## Cs2Na3LiAs2 in Pm, neutral Cs vacancy (site 2 of 2), 32-atom cell, from the pure elements
PET-OMat-S+D3(BJ) (machine-learned potential) results
ΔE<sub>f</sub>: 1.41 eV

## MgMnHfSe<sub>4</sub> in Imma, #74, neutral Mn vacancy, supercell size: 28 atoms, reference: pure elements
PET-OMat-S (machine-learned potential) results
ΔE<sub>f</sub>: 1.02 eV

## Zr2Pd3Te10 in P-1, neutral Pd-on-Te antisite (site 1 of 5), 30-atom cell, from the pure elements
LDA results
remark: doubtful: it includes the strain energy of another functional's geometry
ΔE<sub>f</sub>: 1.43 eV

## Ti<sub>6</sub>TaAlC<sub>4</sub> in P-6m2, #187, neutral interstitial O, supercell size: 48 atoms, reference: pure elements
PBEsol results
ΔE<sub>f</sub>: -5.13 eV

## Sc2Zn2O5 in R3m, neutral O vacancy (site 1 of 5), 36-atom cell, from the pure elements
SevenNet-0 (machine-learned potential) results
ΔE<sub>f</sub>: 6.66 eV

## In<sub>3</sub>As<sub>2</sub>Sb in P-3m1, #164, neutral Sb on the As site, supercell size: 24 atoms, reference: pure elements
MS-PBEl results
remark: doubtful: it includes the strain energy of another functional's geometry
ΔE<sub>f</sub>: 0.35 eV

## Sr<sub>2</sub>CdAs<sub>2</sub> in Cmc2<sub>1</sub>, #36, neutral As vacancy (8-fold site), supercell size: 30 atoms, reference: pure elements
HSE06 results
remark: doubtful: it includes the strain energy of another functional's geometry
ΔE<sub>f</sub>: 3.29 eV

## NbW<sub>4</sub>S<sub>8</sub>Se<sub>2</sub> in Cm, #8, neutral S vacancy (site 1 of 8), supercell size: 30 atoms, reference: pure elements
HSE06 results
remark: doubtful: it includes the strain energy of another functional's geometry
ΔE<sub>f</sub>: 3.30 eV

## Y2PtCu4Ga3 in P-4m2, neutral Pt-on-Ga antisite (5-fold site), 30-atom cell, from the pure elements
PET-OMAD-S (machine-learned potential) results
ΔE<sub>f</sub>: -0.03 eV

## Sr<sub>2</sub>Pt<sub>4</sub>AlSi<sub>3</sub> in P-4m2, #115, neutral Pt vacancy (site 1 of 3), supercell size: 30 atoms, reference: pure elements
rev-vdW-DF2 results
remark: doubtful: it includes the strain energy of another functional's geometry
ΔE<sub>f</sub>: 1.71 eV

## ordered CdS<sub>0.375</sub>Se<sub>0.625</sub> in P3m1, #156, neutral Se vacancy (site 1 of 5), supercell size: 48 atoms, reference: pure elements
LDA results
remark: doubtful: it includes the strain energy of another functional's geometry
ΔE<sub>f</sub>: 3.21 eV

## CaLaRh<sub>2</sub> in P4/mmm, #123, neutral La vacancy, supercell size: 32 atoms, reference: pure elements
PET-OMAD-S (machine-learned potential) results
ΔE<sub>f</sub>: 4.10 eV

## MnPt<sub>8</sub> in I4/mmm, #139, neutral interstitial C, 27-atom cell, Mn-rich growth conditions
SevenNet-0 (machine-learned potential) results
ΔE<sub>f</sub>: 1.60 eV

## CaLa<sub>4</sub>Te<sub>5</sub> in I4/m, #87, neutral interstitial N, supercell size: 30 atoms, reference: pure elements
r2SCAN results
ΔE<sub>f</sub>: -1.82 eV

## CoPt<sub>4</sub>Ni<sub>3</sub>Si<sub>4</sub> in Pm, #6, neutral Pt vacancy (12-fold site), supercell size: 24 atoms, reference: pure elements
r2SCAN+SOC results
remark: doubtful: it includes the strain energy of another functional's geometry
ΔE<sub>f</sub>: 1.22 eV

## Pt<sub>9</sub>AlSn<sub>2</sub> in P4/mmm, #123, neutral Sn vacancy, supercell size: 24 atoms, reference: pure elements
PET-MAD-S 1.6 (machine-learned potential) results
ΔE<sub>f</sub>: 2.46 eV

## K<sub>2</sub>LiSb in Cmcm, #63, neutral K vacancy, supercell size: 32 atoms, reference: pure elements
r2SCAN+rVV10 results
remark: doubtful: it includes the strain energy of another functional's geometry
ΔE<sub>f</sub>: 1.95 eV

## Ti4Ni2P3 in Amm2, neutral Ti vacancy (site 2 of 3), 36-atom cell, from the pure elements
HSE06 results
remark: doubtful: it includes the strain energy of another functional's geometry
ΔE<sub>f</sub>: 2.35 eV

## HfCo<sub>6</sub>As<sub>4</sub> in P-6m2, #187, neutral interstitial O, supercell size: 33 atoms, reference: pure elements
PBEsol results
ΔE<sub>f</sub>: 1.24 eV

## Ba<sub>6</sub>PdAg<sub>5</sub> in C2/m, #12, neutral Ag vacancy (next to 4 Ag, 8 Ba and 2 Pd), supercell size: 36 atoms, reference: pure elements
r2SCAN results
ΔE<sub>f</sub>: 0.39 eV

## TaTi<sub>3</sub>C<sub>4</sub> in Pm-3m, #221, neutral Ta vacancy, supercell size: 32 atoms, reference: pure elements
HSE06 results
remark: doubtful: it includes the strain energy of another functional's geometry
ΔE<sub>f</sub>: 8.94 eV

## PbGe<sub>2</sub>F<sub>6</sub> in C2/m, #12, neutral interstitial Pb, supercell size: 36 atoms, reference: pure elements
HSE06 results
remark: doubtful: it includes the strain energy of another functional's geometry
ΔE<sub>f</sub>: 3.55 eV

## Ti2NbB4 in Immm, neutral Nb vacancy, 35-atom cell, from the pure elements
r2SCAN+rVV10 results
ΔE<sub>f</sub>: 5.43 eV

## Hf2Ti6C5 in Cm, neutral Ti-on-Hf antisite (4-fold site), 26-atom cell, from the pure elements
PBEsol results
ΔE<sub>f</sub>: -0.08 eV

## LiLa2RuO6 in P21/c, neutral Li-on-La antisite, 40-atom cell, from the pure elements
r2SCAN results
remark: not the ground state
ΔE<sub>f</sub>: 7.71 eV

## Ta<sub>8</sub>Zn in I4/mmm, #139, neutral Ta vacancy (next to 12 Ta and 2 Zn), 27-atom cell, Zn-rich growth conditions
MACE-MPA-0 (machine-learned potential) results
ΔE<sub>f</sub>: 2.61 eV

## TaNb<sub>14</sub>Sn in P4/mmm, #123, neutral Nb vacancy (site 4 of 5), supercell size: 32 atoms, reference: pure elements
HSE06 results
remark: doubtful: it includes the strain energy of another functional's geometry
ΔE<sub>f</sub>: 2.46 eV

## FeCo<sub>4</sub>Al<sub>5</sub> in P4/mmm, #123, neutral Al vacancy (site 2 of 3), supercell size: 40 atoms, reference: pure elements
MACE-MPA-0 (machine-learned potential) results
ΔE<sub>f</sub>: 3.07 eV

## In7As6Sb in P1, neutral In vacancy (site 1 of 7), 28-atom cell, from the pure elements
HSE06 results
remark: doubtful: it includes the strain energy of another functional's geometry
ΔE<sub>f</sub>: 3.82 eV

## TiNi<sub>9</sub>Sb<sub>2</sub> in P4/mmm, #123, neutral Sb on the Ti site, supercell size: 48 atoms, reference: pure elements
r2SCAN results
ΔE<sub>f</sub>: 1.59 eV

## Ga<sub>6</sub>N<sub>3</sub>P<sub>2</sub>As in Pm, #6, neutral Ga vacancy (site 4 of 6), supercell size: 24 atoms, reference: pure elements
PBEsol results
ΔE<sub>f</sub>: 2.80 eV

## Ti<sub>2</sub>Ir<sub>2</sub>In in P4/mbm, #127, neutral Ir vacancy, supercell size: 40 atoms, reference: pure elements
HSE06 results
remark: doubtful: it includes the strain energy of another functional's geometry
ΔE<sub>f</sub>: 2.67 eV